Be2Ge2PAs3 (C2)
functional: DFT-r2SCAN
computed energy gap: 0.9 eV

In2GaAs3 (Cmc21), (100) face, 8.2 Å film
functional: DFT-PBEsol
ionization potential: 5.1 eV

Hf12NiPd11Ga12 (P3)
functional: r²SCAN+rVV10
density of electronic states g(E) within roughly 0.4 eV on either side of the Fermi level: 0.364 states/eV per atom

Ca3SiO (Imma), Hf_Ca (10-fold site), 1 in 18
functional: DFT-HSE06
remark: doubtful: it includes the strain energy of another functional's geometry
substitution energy: 2.2 eV

A15 W3Si, neutral Vac_Si, 32-atom cell
functional: DFT-r2SCAN
density of electronic states g(E) within roughly 0.4 eV on either side of the Fermi level: 0.399 states/eV per atom

L12 NbRh3, Al_Rh, 8.33% Al
functional: OFR2
density of electronic states g(E) within roughly 0.4 eV on either side of the Fermi level: 0.537 states/eV per atom

NiAs-type scandium monotelluride (P63/mmc), Hf_Sc, 1 in 24
functional: DFT-HSE06
substitution energy: 1.7 eV

Ra2TeF2 (I4/mmm), Sb substituting for Te, 1 in 5
functional: HSEsol
remark: doubtful: the run may have ended in a false, metastable or unconverged electronic or spin state
computed largest energy gap near the Fermi level: 2.284 eV

YAgOSe (R-3m), (11-20) face, 5.9 Å film
functional: DFT-PBEsol
remark: doubtful: the cells may differ in a second way, such as a distortion that only some of them made, so their differences needn't come from the stated change
CBM depth below vacuum: 3.3 eV

V8Mo3 (C2/m), (001) surface, 11.3 Å film
functional: DFT-r2SCAN
WF: 4.0 eV

Zr2TiSe6, neutral Se_Ti in a sheet, 36-atom cell, from the pure elements
functional: DFT-PBEsol
formation enthalpy: 4.1 eV

lanthanum diselenide (Immm), (100) face, 4.3 Å film
functional: TASK
CBM depth below vacuum: 2.7 eV